| formula | space group | system | method | remark | result |
|---|---|---|---|---|---|
| AlH2(hfac)* → AlH2* + hfac* on the Rh(111) surface | - | hfac: hexafluoroacetylacetonate | rev-vdW-DF2 | this method missed its lab check; only an estimate, as no saddle converged | Ea from the adsorbed reactant 1.11 eV; TS energy vs. gas-phase reactant -1.97 eV |
| molybdenite (molybdenum disulphide) | P6_3/mmc | Pd incorporated on the Mo sublattice, chemical potentials referenced to the elemental phases | rev-vdW-DF2 with HSE06 band edges | a lower state may be missing; not checked against measurements | energy of defect formation with the Fermi level at the gap centre 4.92 eV; stable charge state q at midgap EF -1 e |
| monoclinic (P21/c) HfO2 with La on 3.12% of the cation sites and Nb on 3.12% of the cation sites | - | stress-free, one quasi-random Hf30LaNbO64 cell | r2SCAN+rVV10 | not checked against measurements | total energy relative to the ferroelectric orthorhombic phase (Pca21) -34.0 meV per formula unit |
| amorphous In-Ga-Zn-O (In:Ga:Zn = 3:1:1) | - | O atom (bonded to 2 In and 1 Ga; to 3 In and 1 Ga without the defect; 3.34 Å from the defect) at an O vacancy (charge +2; the missing O was bonded to 2 In and 1 Ga; nearest metals Ga at 1.9 Å, In at 2.2 Å, In at 2.2 Å, In at 3.4 Å and In at 3.8 Å) | LAK on r2SCAN geometries | such values missed their lab check; a learned potential made the glass; includes a lasting rearrangement of the glass | C_Q(¹⁷O) -2.49 MHz |
| gas-phase reaction AlH2(OiPr) → AlH2 + OiPr | - | - | a collision-limit estimate on PBE0-D3(BJ) | not checked against measurements | log10(k∞,max/s⁻¹) at 200 °C -32.4; log10(k∞,max/s⁻¹) at 300 °C -23.5; log10(k∞,max/s⁻¹) at 400 °C -17.2 |
| amorphous In-Ga-Zn-O (In:Ga:Zn = 10:1:1) | - | O atom (of a hydroxyl; neighbours In at 2.19 Å (which has 6 O), In at 2.19 Å (7 O), In at 2.40 Å (6 O); H at 0.971 Å; 0.97 Å from the defect) at interstitial H (charge -1; as a hydroxyl; nearest metals Ga at 2.4 Å, In at 2.4 Å, Zn at 2.6 Å, In at 2.8 Å and In at 3.1 Å) | r2SCAN ΔSCF | a learned potential made the glass; metals trap two of the electrons, and in HSE06 such forms are almost never as stable as charge +1; includes a lasting rearrangement of the glass; without the cell's charged background, about 0.2 eV higher per unit of positive charge | XPS chemical shift ΔEb of the O 1s level relative to its mean in the defect-free film 1.32 eV |
| gas-phase reaction MoO2Br2 + Si(OH)(CH3)(OSiH3)2 → MoO2(OSi(CH3)(OSiH3)2)Br + HBr | - | second reactant: a molecular model of a silanol beside a methyl; surface modeled: a low-k organosilicate | ωB97X-D3(BJ) | - | first reactant's reacting Mo–Br bond length 2.38 Å; Mayer's bond order for the reacting molybdenum-bromine bond in the first-listed reactant 1.03; Mo partial charge in the first reactant (Hirshfeld scheme) 0.83 e; second reactant's reacting H–O bond length 0.96 Å; Mayer bond order of the reacting H-O bond in the second reactant 0.93 |
| SiH2(NHtBu)2 adsorbed on α-cristobalite SiO2(101) with 2.4 OSiMe3 and 2.4 OH per nm² | - | coverage 0.61 per nm², intact | r2SCAN+rVV10 | distant slab atoms move, so it may depend on the cell's size; one of several forms of this termination | surface deformation energy 0.08 eV; adsorbate distortion energy 0.01 eV; interaction energy between the deformed adsorbate and the deformed surface -0.62 eV; nonlocal dispersion contribution to the adsorption energy -0.53 eV |
| a-Al2O3 slab with 7.2 surface OH per nm² | - | reaction O-[C4H12NSi]* + MoO2Br2 → O-MoOBr2(O[C4H12NSi])* at a full inhibitor layer of bis(dimethylamino)dimethylsilane (bound by SiMe2(NMe2)2 + H* → SiC4H12N* + C2H7N; 1.8 per nm²), less one molecule per cell,, 1.11 nm² surface unit cell | r2SCAN+rVV10 | an unconfirmed saddle; one patch of a glass that a learned potential made; other bonds change too; the slab has a lower form | reacting Si-O distance at the transition state (shorter of two) 1.79 Å; longer reacting Si-O distance at the transition state 1.94 Å; reacting Mo–O bond distance at the saddle point 2.00 Å |
| H-terminated Si(111) (one H per top Si atom) with 7.8 H per nm² replaced by Br | - | removal of one surface atom as SiBr4(g), surface unit cell of 1.15 nm² | RPBE//r2SCAN+rVV10 | not checked against measurements; an upper bound; its electronic state is in doubt | E_rem, lowest value among the sites found, any ligands sourced from the surface 4.22 eV |
| the gas-phase reaction AuMe3(PMe3) → AuMe3 + PMe3 | - | - | CCSD(T)//PBE0-D3(BJ) | - | bond dissociation enthalpy at 298 K 173.2 kJ mol⁻¹ |
| unsupported 8-cation-layer (011) slab cleaved from ferroelectric o-HfO2 (Pca21) | - | polar c axis, coverage of 3 HF per 37 Å² on each face | one-shot HSE06 on r2SCAN+rVV10 orbitals and geometries | not checked against measurements; sensitive to the arrangement of H; the k-mesh can miss a band edge | surface ionization energy at the positive end of the polarization 6.80 eV; ionisation energy at the polarisation's negative face 8.55 eV; EA of the positively polarized surface 2.05 eV; P− surface electron affinity 3.81 eV; calculated bandgap (counting any surface states) 4.75 eV |
| interstitial H near the interface of nitrided SiO2 on 4H-SiC(11-20) | - | 1.5 Å into the amorphous SiO2 from interface 2, bonded to 1 N at charge +1, bonded to 1 Si at charge -1 | HISS | one site in one model; the defect moves or rebonds away from this site; its depth differs with its charge; the same calculation in HSE06 missed its lab check | disproportionation energy U_eff for 2 D^q → D^(q+1) + D^(q−1), q = 0 -2.05 eV |
| zinc-blende Ge0.5Si0.5 | - | Sc incorporated on the Ge sublattice | r²SCAN | - | r_min(Sc–Si), charge state q = 0 2.56 Å; off-center displacement of Sc (charge state 0) 0.62 Å; r_min(Sc–Si), charge state q = -1 2.68 Å; off-center displacement of Sc (charge state -1) 1.00 Å |
| clean Cu(111) | - | reaction MoCp2H2 → MoH2(C5H5)* + C5H5* (MoCp2H2 = bis(cyclopentadienyl)dihydridomolybdenum), 0.88 nm² surface unit cell | optB88-vdW//r2SCAN+rVV10 | r2SCAN+rVV10 missed its lab check on barriers; a higher saddle may lie on the way; the saddle covers only part of the step | reaction barrier from the adsorbed state 1.19 eV; ETS − E(separated reactants) -0.03 eV |
| Si4O5N2 glass | - | one H2 molecule, energetically preferred site in one glass model, centered 2.76 Å from the nearest atom of the unperturbed network, closest approach H–O at 2.45 Å, guest at rest | r2SCAN+rVV10 | a learned potential made the glass | highest harmonic normal-mode frequency of the gas species with the glass network fixed 4350 cm-1; 2nd highest guest harmonic frequency in the frozen-host approximation 400 cm-1; rigid-host harmonic frequency ω of guest mode 3 (in descending order of frequency) 350 cm-1; 4th highest harmonic normal-mode frequency of the gas species with the glass network fixed 300 cm-1; 5th highest harmonic normal-mode frequency of the gas species with the glass network fixed 280 cm-1 |
| the hcp Ru(0001) / 3.5 B atoms per nm² / hcp Ru(0001) junction | - | listed from the bottom up, close-packed rows parallel | r2SCAN + Landauer transport | this method missed its lab check on sharp joins of pure metals; an idealized interface | resistance-area product 0.395 fΩ m²; ⟨R⟩, average electron reflection probability 40.1 %; Landauer G/A 1.016 ×10¹⁵ S/m² |
| Ni(PF3)4(g) + 2 SiH3CH3(g) → NiSi2(s) + 4 PF3(g) + 2 H2(g) + 2 CH4(g) | - | - | rev-vdW-DF2 | this method missed its lab check, putting depositions too far uphill | electronic contribution to the reaction energy -0.02 eV; ΔG_rxn (200 °C, each gas at 1 bar) -3.37 eV; ΔG_rxn (300 °C, each gas at 1 bar) -4.02 eV; ΔG_rxn (400 °C, each gas at 1 bar) -4.66 eV |
| gas-phase dissociation Si(OtBu)2⁺ → Si(OtBu)⁺ + OtBu | - | - | ωB97M-V//ωB97X-D3(BJ) | not checked against measurements | D(0 K) 2.58 eV |
| breaking of the Ta-O bond in a cluster model of Ta2O5, TaO(OH)2-OTaO(OH)2, by HF with H3O⁺ participation in the aqueous phase | - | extra explicit H2O: 3, etchant: 1 mol/L, preassociated, pathway: metal binds incoming ligand first | ωB97M-V/SMD//B3LYP-D4 | this method missed its lab check; the change with temperature is unreliable; the metal has fewer neighbors than in many solids, so may react far more easily than its film; the metal may hold too few waters; ωB97M-V's barriers on metals are below measured ones; forms with a further bridge, which can be much lower, were left out | ΔG‡ at 80 °C (maximum rise in G from the reactants or any prior minimum) 71.8 kJ mol⁻¹; log10 of the per-bond transition state theory rate in s⁻¹ at 80 °C with 1 M preformed etchant complex 2.2 |
| gaseous Pt(CO)3(NH3) | - | name: amminetricarbonylplatinum | binary-encounter-Bethe (BEB) theory on Hartree-Fock orbitals with an ωB97M-V threshold | not checked against measurements; Hartree-Fock's electronic state may differ from DFT's | maximum total electron-impact ionization cross section 17.1 Å²; energy of the electron-impact ionisation cross-section maximum 86 eV |
| gas-phase reaction Cu(OiPr) → Cu + OiPr | - | - | ωB97M-V//PBE0-D3(BJ) | not checked against measurements | bond dissociation enthalpy at 298 K 258.9 kJ mol⁻¹; reaction Gibbs free energy at 298 K and 1 bar 221 kJ mol⁻¹; reaction Gibbs free energy at 500 K and 1 bar 194 kJ mol⁻¹; reaction Gibbs free energy at 700 K and 1 bar 167 kJ mol⁻¹ |
| a-Ta2O5 slab with 4.7 surface OH per nm² | - | aniline adsorbed, 10 Pa gas pressure, 1.27 nm² cell | transition-state theory on ωB97M-V//r2SCAN+rVV10 | not checked against measurements; one patch of a glass that a learned potential made; the slab has a lower form | base-10 logarithm of the equilibrium fractional coverage of the intact adsorbate at 250 °C, without reactions -0.2 |
| an isolated pair of neutral Cd and Pt atoms | - | lowest electronic state found, relative to the separate atoms | scalar-relativistic LDA | not checked against measurements | pair potential V(r) at r = 0.9 Å 459.1 eV; pair potential V(r) at r = 1 Å 289.2 eV |